Simulation summary

r2SCAN+rVV10//rev-vdW-DF2 predicts that CH3OH(a) → CH3(a) + OH(a) on Mo(110) precovered with 1.7 × 10¹⁴ C6H6/cm² (supercell area of 1.75 nm²) (remark: the same calculation in rev-vdW-DF2 missed its lab check on clean surfaces' barriers; the program warned about an electronic state; any barrier to entering the layer is left out) has a transition-state energy relative to the gas-phase reactant of 0.10 eV.